Computed values

VHg (P21/m) by HSE06 (remark: doubtful: it includes the strain energy of another functional's geometry) → enthalpy of formation 0.24 eV per atom
BeSnPBi (Cc) by PET-OMAD-S (machine-learned potential) → enthalpy of formation 0.01 eV per atom
Ta5VRhSb (Pmm2) by HSE06 → enthalpy of formation -0.26 eV per atom
Ba2NiGe2O7 (P-421m) by PBEsol → enthalpy of formation -2.07 eV per atom
GaNbO4 (Cmmm) by MS2 (remark: doubtful: it includes the strain energy of another functional's geometry) → enthalpy of formation -2.35 eV per atom
YLuCd2P2O2 (P2/m) by BEEF-vdW (remark: doubtful: it includes the strain energy of another functional's geometry) → enthalpy of formation -1.69 eV per atom
AgAu2InBi2 (P-4m2) by r2SCAN → enthalpy of formation -0.03 eV per atom
CoNi2Zn (P4/mmm) by PET-OMat-S (machine-learned potential) → enthalpy of formation -0.02 eV per atom
Na2TlNbO4 (I-42m) by LDA → enthalpy of formation -2.23 eV per atom
Rb2PbSb2 (Ibam) by LDA → enthalpy of formation -0.27 eV per atom
CoSnBi (R-3m) by HSE06+D3(BJ) → enthalpy of formation 0.16 eV per atom
LaZnGa (P63/mmc) by r2SCAN → enthalpy of formation -0.60 eV per atom
Li5PSe (P4/mmm) by MS2 → enthalpy of formation -0.96 eV per atom
Ta2OsIr2NiZn2 (C222), C222 order by BEEF-vdW (remark: doubtful: it includes the strain energy of another functional's geometry) → enthalpy of formation -0.35 eV per atom
PtGeTe (Pca21) by r2SCAN → enthalpy of formation -0.50 eV per atom
Ba6MgLi (I4/mmm) by MS-B86bl (remark: doubtful: it includes the strain energy of another functional's geometry) → enthalpy of formation 0.00 eV per atom